Calculations on Cs2SiP2 (Ibam) with r2SCAN+rVV10 and r2SCAN yield a mean longitudinal polar phonon of 22 meV.

With r2SCAN meta-GGA, we obtain for BaLu2O4 (Fd-3m) a mean longitudinal polar phonon of 61 meV.

Calculations on WSe$_2$ (P-6m2) with r2SCAN+rVV10 and r2SCAN yield a mean longitudinal polar phonon of 32 meV.

Calculations on CaMgS$_2$ (R-3m) with r2SCAN meta-GGA yield a mean longitudinal polar phonon of 47 meV.

Calculations on Cd$_5$SeS$_4$ (R3m) with r2SCAN+rVV10 and r2SCAN yield a mean longitudinal polar phonon of 34 meV.

Calculations on BaCa2Ti2H14 (I4/mmm) with r2SCAN meta-GGA yield a mean longitudinal polar phonon of 63 meV.

With r2SCAN meta-GGA, we obtain for BaSrSn (Pnma) a mean longitudinal polar phonon of 14 meV.

Calculations on PbTe2 (Pa-3) with r2SCAN+rVV10 and r2SCAN yield a mean longitudinal polar phonon of 12 meV.

With r2SCAN meta-GGA, we obtain for Ta$_2$Pt$_3$S$_8$ (Pbam) a mean longitudinal polar phonon of 17 meV.

Calculations on YAlTe$_3$ (Ama2) with r2SCAN+rVV10 and r2SCAN yield a mean longitudinal polar phonon of 25 meV.

Calculations on TiFeRuGe (F-43m) with r2SCAN meta-GGA yield a mean longitudinal polar phonon of 43 meV.

With r2SCAN meta-GGA, we obtain for Li$_3$BS$_3$ (Pnma) a mean longitudinal polar phonon of 53 meV.

With r2SCAN meta-GGA, we obtain for BaPr$_2$ZnO$_5$ (I4/mcm) a mean longitudinal polar phonon of 56 meV.

Calculations on Si2TeSe3 (Cm) with r2SCAN+rVV10 and r2SCAN yield a mean longitudinal polar phonon of 48 meV.

Calculations on YCuSc$_4$S$_8$ (R3m) with r2SCAN meta-GGA yield a mean longitudinal polar phonon of 43 meV.

Calculations on Ba$_3$HfSn$_2$O$_9$ (P-3m1) with r2SCAN meta-GGA yield a mean longitudinal polar phonon of 62 meV.